First-principles data

Ni₆ScSi₄ [P6̄m2] | r2SCAN meta-GGA | formation energy -0.67 eV/atom
NiSi₂Sr₂ [C2/m] | r2SCAN meta-GGA | resistivity times mean free path along worst axis 59.4 ×10⁻¹⁶ Ω m²
Ti3NbN [C2/m] | r2SCAN meta-GGA | permittivity at 633 nm (ε1) -1.9 | permittivity at 633 nm (ε2) 23
Mn₅V₄W [P4/mmm] | r2SCAN meta-GGA | site moments (W) -0.58 μB
PbReO4I [Pmn21] | HSE06 hybrid DFT | calculated band gap 3.05 eV
CuN₄Pu₂Sr [Cmcm] | r2SCAN meta-GGA | electrons per atom (filled shells, N 2p) 4.0 | band centre from the Fermi level (filled shells, N 2p) -3.05 eV
Pd₃Sn₂Sr₂ [C2/m] | r2SCAN meta-GGA | width of hyperbolic range 0.12 eV | mean interband ε2 from 800 to 2500 nm 30
Pd3Au2B [Immm] | r2SCAN meta-GGA | mean Bader basin volume (Pd) 15.2 Å³ | mean Bader basin volume (Au) 18.5 Å³ | mean Bader basin volume (B) 5.9 Å³
DyMg2Cu9 [P63/mmc] | r2SCAN meta-GGA | colour CIELAB (L*) 86 | colour CIELAB (a*) 5 | colour CIELAB (b*) 7 | colour CIELAB (C*) 8
AgAlZn₄ [C2/c] | r2SCAN meta-GGA | formation energy 0.02 eV/atom
AuCrI₄ [C2/c] | r²SCAN+U+rVV10 | volume 39.6 Å³/atom
KO₈PuS₂ [P1̄] | r²SCAN+U | formation energy -2.29 eV/atom